Calculated properties

According to r2SCAN+rVV10, the (001) facet of YSBr [Pmmn] has a depth of the conduction band minimum below the vacuum level in semilocal DFT of 4.02 eV and an ionization energy (IE) calculated with a semilocal XC functional of 7.23 eV.
According to r2SCAN+rVV10, the (010) facet of In2Te2Se [Cc] has a depth of the conduction band minimum below the vacuum level in semilocal DFT of 4.16 eV and an ionization energy (IE) calculated with a semilocal XC functional of 5.46 eV.
According to r2SCAN+rVV10, the (110) surface of chalcopyrite MgSiAs2 [I-42d] has a depth of the conduction band minimum below the vacuum level in semilocal DFT of 3.89 eV and an ionization energy (IE) calculated with a semilocal XC functional of 5.32 eV.
According to r2SCAN+rVV10, the (001) facet of PrBi2O4Cl [P4/mmm] (remark: 4f levels left out) has a depth of the conduction band minimum below the vacuum level in semilocal DFT of 5.42 eV and an ionization energy (IE) calculated with a semilocal XC functional of 7.02 eV.
At the r2SCAN+rVV10 level, the (0001) facet of rhombohedral Bi2Se3 [R-3m] shows a depth of the conduction band minimum below the vacuum level in semilocal DFT of 5.12 eV and an ionization energy (IE) calculated with a semilocal XC functional of 5.79 eV.
At the r2SCAN+rVV10 level, the (100) facet of Ag2HgSiSe2S2 [C2] shows a depth of the conduction band minimum below the vacuum level in semilocal DFT of 4.41 eV and an ionization energy (IE) calculated with a semilocal XC functional of 5.19 eV.
At the r2SCAN+rVV10 level, the (010) facet of ordered MgTe0.75Se0.25 [Pmm2] shows a depth of the conduction band minimum below the vacuum level in semilocal DFT of 3.36 eV and an ionization energy (IE) calculated with a semilocal XC functional of 6.00 eV.
At the DFT (r2SCAN) level, the (001) facet of Ho2HgO4 [C2/m] (remark: 4f levels left out) shows a depth of the conduction band minimum below the vacuum level in semilocal DFT of 3.90 eV and an ionization energy (IE) calculated with a semilocal XC functional of 6.62 eV.
At the r2SCAN+rVV10 level, the (001) facet of stannite-type Cu2ZnGeSe4 shows a depth of the conduction band minimum below the vacuum level in semilocal DFT of 4.58 eV and an ionization energy (IE) calculated with a semilocal XC functional of 4.69 eV.
According to r2SCAN+rVV10, the (001) surface of PbYCuS3 [Pnma] has a depth of the conduction band minimum below the vacuum level in semilocal DFT of 2.37 eV and an ionization energy (IE) calculated with a semilocal XC functional of 4.21 eV.
At the DFT (r2SCAN) level, the (110) facet of GaTiTaO6 [P4_2nm] shows a depth of the conduction band minimum below the vacuum level in semilocal DFT of 5.33 eV and an ionization energy (IE) calculated with a semilocal XC functional of 7.71 eV.
At the DFT (r2SCAN) level, the (110) surface of La3VO6 [Cmc21] (remark: about 0.8 eV more on a face of like energy) shows a depth of the conduction band minimum below the vacuum level in semilocal DFT of 1.07 eV and an ionization energy (IE) calculated with a semilocal XC functional of 1.93 eV.